Simulation summary

MgAgCl3 [R-3], +4.5% biaxial strain in the (0001) plane / PET-OMAD-S+D3(BJ) (machine-learned potential) / strain energy Es 10.92 meV/atom / ⟨σ∥⟩ (tension positive) 2.717 GPa